Calculated properties

La3CuAl3Si2 (space group P-62m)
functional: MS1
mean atomic volume: 22 Å^3/atom

Cs2CaThSe4 (space group No. 10)
functional: PET-MAD-S 1.6+D3(BJ) (machine-learned potential)
elastic Debye temperature θD: 212.8 K

A15 Cr3Ir
functional: r2SCAN
DOS within ~0.2 eV of EF: 1.311 states/eV per atom

TiPd2Sn (space group P4/mmm)
functional: TM
remark: doubtful: it includes the strain energy of another functional's geometry
heat of formation: -0.6 eV per atom

Ag3Pd (space group No. 221)
functional: EAM (force field)
lowest ω_opt(Γ) (< 0 if imaginary): 117.1 cm⁻¹

SrCa2Al (space group No. 123)
functional: PBEsol
bulk elastic modulus: 22 GPa

Ga2Al2As2PSb (space group No. 3)
functional: SevenNet-l3i5 (machine-learned potential)
mean atomic volume: 24 Å^3/atom

Cu2SiO3 (space group Cmc21), +0.8% biaxial strain in the (100) plane
functional: HSE06+D3(BJ)
theoretical band gap: 2.8 eV

RbKCaSnO4 (space group No. 10), +1.5% biaxial strain in the (001) plane
functional: HSE06
theoretical band gap: 3.7 eV

TaNbP4 (space group No. 1)
functional: PBEsol+DMFT
maximum long-time d-shell magnetic moment in the paramagnetic phase: 0.059 μ_B
largest instantaneous d-shell magnetic moment: 1.695 μ_B
quasi-particle mass in units of the bare band mass: 1.024

In2Al3As2Sb3 (space group No. 160), on the lattice of In2Ga3As2Sb3
functional: HSE06
theoretical minimum direct band gap: 0.265 eV

CdPbP2 (space group No. 122)
functional: PBEsol
GH: 25.04 GPa
E_Hill: 65.51 GPa
elastic stiffness coefficient c11: 77.28 GPa
elastic stiffness coefficient c12: 46.86 GPa
elastic stiffness coefficient c13: 46.27 GPa
elastic stiffness coefficient c33: 78.25 GPa